First-principles data

r²SCAN run on Y-Pd-Ga compound Y3PdGa3 in C2/m, monoclinic finished: volume-normalised absorption cross-section of a small spherical particle in water over 400–700 nm = 23 μm²/μm³, volume-normalised absorption cross-section of a small spherical particle in water over 700–1350 nm = 6.4 μm²/μm³
r²SCAN run on Sc6Ge2TeS3 in C2/m finished: volume-normalised absorption cross-section of a small spherical particle in water over 400–700 nm = 18 μm²/μm³, volume-normalised absorption cross-section of a small spherical particle in water over 700–1350 nm = 8.0 μm²/μm³